First-principles data

Calculations on a $\mathrm{Li_{i}}$-$\mathrm{Zn_{Ga}}$ pair in ZB gallium(III) arsenide with HSE06 (remark: shallow levels aren't counted) yield a q (only stable state) of 0 e. With HSE06, we obtain for a $\mathrm{Al_{Ga}}$-$\mathrm{Al_{Ga}}$ pair in IGZO in P2/m (alloy in an ordered configuration) (remark: shallow levels aren't counted) a q (only stable state) of 0 e. With HSE06, we obtain for In on Ga's site next to In on Ga's site in wurtzite GaN in P63mc (remark: shallow levels aren't counted) a q (only stable state) of 0 e. Calculations on a $\mathrm{S_{P}}$-$\mathrm{Mg_{Ga}}$ pair in zinc-blende gallium(III) phosphide with HSE06 (remark: shallow levels aren't counted) yield a q (only stable state) of 0 e. With HSE06, we obtain for Ga on Si's site next to interstitial O in zinc-blende SiGe in F-43m (an ordered alloy) (remark: shallow levels aren't counted) a q (only stable state) of -1 e. Calculations on a $\mathrm{H_{i}}$-$\mathrm{Te_{Si}}$ pair in diamond cubic silicon with HSE06 (remark: shallow levels aren't counted) yield a q (only stable state) of 1 e. With HSE06, we obtain for Ge on Si's site in 4H-SiC in P63mc (remark: shallow levels aren't counted) a q (only stable state) of 0 e. Calculations on a $\mathrm{Ti_{In}}$-$\mathrm{Ge_{In}}$ pair in bixbyite indium sesquioxide in Ia$\bar{3}$ with HSE06 (remark: shallow levels aren't counted) yield a q (only stable state) of 2 e.